DD-RSH-CAM run on cubic gallium phosphide, interstitial arsenic (remark: the guest may have taken a host atom's site) finished: shortest As–P bond length, q = +3 = 2.40 angstrom, shortest As–P bond length, q = +2 = 2.40 angstrom, shortest As–P bond length, q = +1 = 2.41 angstrom
DFT-r2SCAN run on InGaZnO4 in the amorphous phase, Zn atom (bonded to 4 O; 3.75 Å from the defect) at an O vacancy holding one H (charge +1; as H on metal; the missing O was bonded to 2 Ga and 1 Zn; nearest metals Ga at 1.8 Å, Zn at 2.0 Å, Ga at 2.8 Å, In at 2.9 Å and In at 3.4 Å) (remark: not checked against measurements; a learned potential made the glass; includes a lasting rearrangement of the glass; without the cell's charged background, about 0.2 eV higher per unit of positive charge; with the core hole its sign may differ) finished: initial-state contribution to the Zn 1s binding energy shift from the average over Zn atoms in the defect-free film = -0.10 eV, defect-induced initial-state shift in the Zn 1s binding energy of the same atom = -0.04 eV